DFT results

[DFT-r2SCAN] B2Nd3Ni7 (P63/mmc, No. 194): E_f = -0.38 eV atom⁻¹
[DFT-PBEsol] Th2Ru2In (P4/mbm): E_f = -0.42 eV atom⁻¹
[r2SCAN+rVV10] TlBaBiTeO6 (P4/nmm): E_f = -1.70 eV atom⁻¹
[r2SCAN+rVV10] Bi16F32O7S (P1, No. 1): E_f = -2.34 eV atom⁻¹